formula; space group; case; functional; remark; result
SrMnIrP2; I-4m2; (100) surface, 7.9 Å film; mBEEF; -; "average DOS within approximately ±0.2 eV of the Fermi level 0.527 states/eV per atom; spin polarization around the Fermi energy -20.96 %; maximum local spin moment 3.304 Bohr magnetons"
cubic BaZrO₃; Pm3̄m; W substitutional on Zr, 1/8 substitution; r2SCAN+rVV10; -; "net spin magnetisation per cell 2 Bohr magnetons; maximum local spin moment 0.932 Bohr magnetons"
monoclinic W₂Se₃Te; P2/m; As substitutional on Te, 1/4 substitution; vdW-DF2; doubtful; "net spin magnetisation per cell 0.001 Bohr magnetons; maximum local spin moment 0.000 Bohr magnetons"
monoclinic LaPdAuSn₂(010) surface; P2₁/m; 4.6 Å thick film; HSE06; -; work function φ 4.25 eV
trigonal Ta₂Nb₄C₃N₃; P3̄m1; -; HSE06; -; average DOS within approximately ±0.4 eV of the Fermi level 0.255 states/eV per atom
frankdicksonite (BaF₂); -; Lu substitutional on Ba, 1/8 substitution; PBEsol; -; "net spin magnetisation per cell 1 Bohr magnetons; maximum local spin moment 0.024 Bohr magnetons"
MgLa2CBi; P4/mmm; In substituting for Mg, 1 in 6; PBEsol; -; average DOS within approximately ±0.4 eV of the Fermi level 0.463 states/eV per atom
Zr3O; R-3c; W substituting for Zr, 4.17% W; r²SCAN; -; average DOS within approximately ±0.4 eV of the Fermi level 0.576 states/eV per atom
hexagonal BaGeAs; P6̄m2; -; LDA; -; "average DOS within approximately ±0.2 eV of the Fermi level 0.452 states/eV per atom; average Fermi velocity 6.481 10⁵ m/s"
rhombohedral ZrTa₂Ir₂Ga₂; R3̄m; -; r²SCAN; -; average DOS within approximately ±0.4 eV of the Fermi level 0.330 states/eV per atom
BaMnFeAs2; I-4m2; (100) surface, 3.9 Å film; HSE06; -; magnetic moment per atom 1.40 Bohr magnetons per atom
tetragonal MgZr₂Rh; P4mm; neutral Rh vacancy, 32-atom supercell; TPSS; -; average DOS within approximately ±0.4 eV of the Fermi level 0.645 states/eV per atom
hexagonal YTlSSe; P6₃mc; Te substitutional on Se, 1/8 substitution; HISS; -; "calculated widest band gap in the vicinity of the Fermi level 2.075 eV; calculated electronic gap between occupied and empty levels 2.075 eV"
Ga4NAs2Sb; Fmm2; -; PET-MAD-S 1.6 (machine-learned potential); -; atomic volume 20.5 Å³/atom
cubic CaSiO₃ perovskite; -; -; DD-RSH-CAM; -; "calculated widest band gap in the vicinity of the Fermi level 7.760 eV; calculated electronic gap between occupied and empty levels 7.760 eV"
hexagonal HfIrIn; P6̄2m; neutral Ir-on-In antisite, 27-atom supercell; r²SCAN; -; "average outward relaxation of the first-neighbor shell around the defect -0.046 Å; largest displacement of a host atom 0.176 Å"
tetragonal WAl(001) surface; P4/nmm; 11.6 Å thick film; PET-OMAD-S (machine-learned potential); -; γ_surf 1.35 J/m²
orthorhombic Sr₂PdCu₄Sb₃; C222; Ga substitutional on Sb (4-fold site), 1/9 substitution; LDA; -; average DOS within approximately ±0.4 eV of the Fermi level 0.306 states/eV per atom
tetragonal BaCa(100) surface; P4/nmm; 7.0 Å thick film; HSE06; doubtful: it includes the strain energy of another functional's geometry; γ_surf 0.38 J/m²
triclinic Fe₄Pt₃Pd; P1̄; -; HSE06; -; magnetic moment per atom 1.86 Bohr magnetons per atom
orthorhombic Cs₂Se(010) surface; Fdd2; 4.8 Å thick film; HISS; doubtful: it includes the strain energy of another functional's geometry; γ_surf 0.06 J/m²
Co6PtNi2Al3; P-1; Pd substituting for Ni, 1 in 4; r²SCAN; doubtful; energy of substitution -0.23 eV
rhombohedral Y₂PdSe; R3̄m; Cl substitutional on Se, 1/7 substitution; MACE-MPA-0 (machine-learned potential); -; energy of substitution 0.40 eV
monoclinic MgSn₄ZnO₆; Cm; two-dimensional structure, 1-layer slab; r²SCAN; doubtful; electron affinity (EA) 2.60 eV
tetragonal Rh₈In(100) surface; I4/mmm; 8.1 Å thick film; PBEsol; -; work function φ 4.53 eV
orthorhombic LiEuO₂(100) surface; Pnma; 11.3 Å thick film; HSE06; doubtful; calculated band gap E_g 2.81 eV
rhombohedral MgSc₄PdCu₂(112̄0) surface; R3̄m; 11.7 Å thick film; r²SCAN; -; "average nearest-neighbour interatomic distance 2.730 Å; geometric slab thickness excluding atomic radii 10.23 Å; minimum interatomic distance 2.552 Å"
tetragonal Hf₈Sn(100) surface; I4/mmm; 18.9 Å thick film; HSE06; -; calculated band gap E_g 0.00 eV
orthorhombic MgNi₂H₃(110) surface; Cmce; 4.0 Å thick film; r²SCAN; -; work function φ 3.45 eV
Fe4Ge; I4/m; (110) surface, 4.4 Å film; PBEsol; -; "average DOS within approximately ±0.2 eV of the Fermi level 0.983 states/eV per atom; spin polarization around the Fermi energy -46.77 %; maximum local spin moment 2.612 Bohr magnetons"
Zr3Ir2AuAl3; P-62m; -; PBEsol; -; "average DOS within approximately ±0.2 eV of the Fermi level 0.299 states/eV per atom; polycrystalline shear modulus in the Voigt-Reuss-Hill approximation 69.58 GPa; E_VRH 183.2 GPa; elastic tensor component C11 270.4 GPa; elastic tensor component C12 103.4 GPa; elastic tensor component C13 143.7 GPa"
BaPdSn3; I4mm; -; r²SCAN; -; average DOS within approximately ±0.4 eV of the Fermi level 0.335 states/eV per atom